Calculated properties

| compound | symmetry | system | functional | remark | result |
|---|---|---|---|---|---|
| splitting of surface-bound SiFN(CH3)2 into surface-bound SiN(CH3)2 and one fluorine adatom on the molybdenum/silicon-terminated (110) face of tetragonal MoSi2 | - | - | harmonic transition-state theory on RPBE//rev-vdW-DF2 | - | log10 k_fwd (s⁻¹) at 200 °C 2.9; log10 k_fwd (s⁻¹) at 300 °C 4.6; log10 k_fwd (s⁻¹) at 400 °C 5.8; log10(k_rev/s⁻¹) at 300 °C, per site at unit coverages 9.7 |
| amorphous In-Zn oxide (In:Zn = 2:1) | - | O atom (neighbours Zn at 2.06 Å (which has 4 O), In at 2.17 Å (5 O), In at 2.18 Å (6 O), In at 2.18 Å (5 O); 3.25 Å from the defect) at an O vacancy (charge 0; the missing O was bonded to 3 In and 1 Zn; nearest metals In at 1.6 Å, Zn at 1.8 Å, In at 2.0 Å, In at 2.9 Å and In at 3.7 Å) | r2SCAN with half a core hole | such values missed their lab check; a learned potential made the glass; includes a lasting rearrangement of the glass | O K-edge onset energy relative to that of the same atom in the defect-free cell -0.48 eV; shift of the intensity-weighted mean energy of the O K-edge absorption vs. the same atom with the defect absent -0.20 eV |
| an O vacancy near the interface of amorphous HfO2 on monolayer WSe2 | - | 4.6 Å into the amorphous HfO2 from interface 1, at a site bonded to 4 Hf | HSE06+D3(BJ) | one site in one model; one charge is only metastable; a lower structure may be missing; this method missed its lab check | trap energy above the valence band of 1L WSe2, +2/+1 transition 1.91 eV; (+2/+1) CTL below the CBM of monolayer WSe2 -0.16 eV; Et − Ev (+2/+1), a-HfO2 4.25 eV; CTL (+2/+1) depth below the a-HfO2 CBM 1.30 eV |
| GeO2 (amorphous) | - | one He atom, most stable site in a single supercell, center 3.26 Å from the nearest unperturbed host atom, shortest guest–host distance d(He–O) = 3.26 Å, static | r2SCAN+rVV10 | a learned potential made the glass | net charge on the He atom by Bader partitioning -0.01 e; maximum displacement magnitude among the glass matrix atoms 0.01 Å; glass strain energy 0.00 eV |
| Mo | Im-3m | tin atoms randomly occupying molybdenum lattice sites, 12.0 defects per 100 lattice sites | PBEsol | - | r.m.s. atomic displacement √⟨u²⟩ relative to the lattice sites 0.08 Å; ε₁,max over all cells, relative to the perfect crystal at equal volume, ±2 points 0.2 % |
| conversion of MoF5* and H* to MoF4* and HF* on the mixed Mo–N termination of β-Mo2N(001) | - | - | harmonic transition-state theory on r2SCAN+rVV10//rev-vdW-DF2 | the same calculation in rev-vdW-DF2 missed its lab check on barriers; may include the slab's own magnetism; the path's real top is probably higher; only an estimate, as no saddle converged | log10 of the forward rate coefficient in s⁻¹ per surface site at 200 °C, for unit coverages of the reactants -6.6; log10 of the forward rate coefficient in s⁻¹ per surface site at 300 °C, for unit coverages of the reactants -3.0; log10 of the forward rate coefficient in s⁻¹ per surface site at 400 °C, for unit coverages of the reactants -0.5 |
| Cu | Fm-3m | brittle cleavage along a (111) sheet of Bi solutes occupying Cu lattice sites, 18.09 Bi atoms/nm² (1 per primitive in-plane cell), charge-neutral supercell, cleaved between atomic layers 2.06 Å apart | RPBE on rescaled r2SCAN geometries | not checked against measurements; the guests by themselves already part the crystal | change in unrelaxed cleavage energy per Bi atom with respect to the pristine crystal -0.60 eV; critical stress σc for rigid cleavage, estimated at the r²SCAN peak-stress opening 4.02 GPa; relative shift of the maximum traction from the pure-crystal value, estimated at the opening of maximum traction in r2SCAN -76.8 % |
| α-cristobalite SiO2(101) with 4.9 single silanols per nm² | - | reaction Ta-O-H* + SiH(NMe2)3 → Ta-O-SiH(NMe2)2* + HNMe2 (next cycle's ligand exchange; following O-H* + TaCl5 → O-TaCl4* + HCl and then O-TaCl4* + H2O → O-TaCl3(OH)* + HCl and then O-TaCl3(OH)* + H2O → O-TaCl2(OH)2* + HCl and then O-TaCl2(OH)2* + H2O → O-TaCl(OH)3* + HCl and then O-TaCl(OH)3* + H2O → O-Ta(OH)4* + HCl; the grafted Ta is bonded to one O and one OH of the surface), 1.63 nm² cell | RPBE//r2SCAN+rVV10 | r2SCAN+rVV10 missed its lab check on barriers; a barrierless path may exist; a higher saddle may lie on the way; the saddle covers only a later part of the step; the saddle covers only part of the step | reverse barrier from the adsorbed products 0.81 eV |
| Si(NHSiH3)(NH2)2-NH2 cluster (model of Si3N4) at the intermediate of aqueous Si-N bond cleavage by the H2PO4⁻ anion | - | 3 further explicit waters, etchant at 1 mol/L, associative path; at this point: adduct | ωB97M-V/SMD//B3LYP-D4 | - | Wiberg bond order (WBO) of the silicon–nitrogen bond to the leaving group 0.38; partial charge on the central Si from IAO population analysis 1.71 e; IAO-derived partial atomic charge on the N being displaced -0.77 e; WBI of the newly formed Si–O bond 0.52 |
| cubic Sc2O3 | - | Re at the Sc position (Re_Sc), Wyckoff 8a site with 6 O neighbours, mean distance 2.12 Å, chemical potentials set to the elemental phases | r2SCAN with HSE06 band edges | not checked against measurements | defect formation energy E^f for a mid-gap Fermi level 6.44 eV; lowest-formation-energy charge state at midgap 1 e |
| bare tetragonal W2N(001), of the β-Mo2N type | - | ordered monolayer of the carboxylic acid C9H18O2 (R-COOH → RCOO* + ½ H2, R = octyl), 3.64 molecules per nm², 2 per cell | rev-vdW-DF2 | this kind of calculation missed its lab check; such tilts were far too large | average chain tilt angle with respect to the surface normal 47 ° |
| gaseous V(NMe2)3 | - | name: tris(dimethylamido)vanadium | binary-encounter-Bethe (BEB) theory on Hartree-Fock orbitals with an ωB97M-V threshold | not checked against measurements | total electron ionization cross section at 8 eV 0.133 Å² |
| In-Ga-Zn oxide (amorphous, 3:1:2 metal atomic ratio) | - | In atom (bonded to 5 O; to 6 O without the defect; 2.59 Å from the defect) at an O vacancy (charge +2; the missing O was bonded to 4 In; nearest metals In at 2.3 Å, In at 2.4 Å, In at 2.5 Å, In at 2.6 Å and Ga at 3.5 Å) | LAK on r2SCAN geometries | such values missed their lab check, which had only other elements; a learned potential made the glass | ¹¹⁵In quadrupolar coupling constant C_Q 213 MHz |
| 2H-MoTe2 (P63/mmc) with Si on 2.08% of the Te sites (5.4×10²⁰ cm⁻³) | - | bulk layered crystal, periodic array of neutral dopants, at the undoped r2SCAN+rVV10 lattice, no spin-orbit coupling | HSE06 on r2SCAN+rVV10 geometries | not checked against measurements | host-core-aligned shift of the valence band maximum (VBM) with doping -0.020 eV; spectral weight PKm(k) of the valence band edge state 95 %; Si-projected weight of the valence-band edge 0.1 %; host-core-aligned shift of the conduction band minimum (CBM) with doping 0.004 eV; conduction-band-edge spectral weight after doping 93 %; Si-projected weight of the conduction-band edge 0.2 % |
| polar Pca2₁ phase of ZrO2 with 3.12 cat.% V and N on 1.56% of anion sites | - | fully relaxed, one Zr31VO63N special quasirandom structure (SQS), single-domain, x_1 along the long axis and x_3 along P, with P referenced to fluorite | PBEsol | not checked against measurements | piezoelectric tensor component e31 -2.00 C/m2; piezoelectric tensor component e32 -2.05 C/m2; piezoelectric tensor component e15 -0.36 C/m2; piezoelectric tensor component e24 0.75 C/m2 |
| W monomer on a monolayer of Ru strained pseudomorphically to Ir(111) | - | - | r2SCAN+rVV10 | the added element's arrangement is assumed | energy in the hcp hollow less that in the fcc hollow -0.454 eV |